DFT results

Crystal	Space group	Case	Theory	Result
AlPO₄(0 0 1) slab	P2₁, no. 4	4.5-Å-thick slab	HSE06	electron affinity 2.3 eV
HfSn2Se6	C2/m	sheet, 2 layers	PBE0@PBE	ionization energy 6.7 eV